[r2SCAN] molybdenum (Mo) (Im-3m), periodically ordered alloy containing 1 Se_Mo per 16 Mo lattice sites, Mo15Se cell in Pm-3m, no net charge, uniaxial-stress tension in [100], other stress components zero: separation of the neighboring molybdenum atoms pulled apart most under tensile loading to 12.5% strain = 3.587 Å, separation of the neighboring molybdenum atoms pulled apart most under tensile loading to 13.3% strain = 3.616 Å, separation of the neighboring molybdenum atoms pulled apart most under tensile loading to 15% strain = 3.676 Å, separation of the neighboring molybdenum atoms pulled apart most under tensile loading to 17.5% strain = 3.729 Å